DFT results

| Compound | Case | Method | Remark | Zr 3d5/2 CLS relative to the substrate component [eV] |
|---|---|---|---|---|
| bare monoclinic-phase ZrO$_2$ (001) substrate | surface Zr atom (bonded to 5 O, and to O of the adsorbate; 0.9 Å below the adsorbate-free surface's top heavy atom) beside reacted MeOH (split into CH3O (on Zr) and H (on O)), 0.93 nm⁻² coverage | HSE06 ΔSCF on r²SCAN+rVV10 geometries | its lab check passed, but had no case like this; the surface is metastable, as it has a lower form; other products may be lower; less sure for a transition metal in a compound | 0.00 |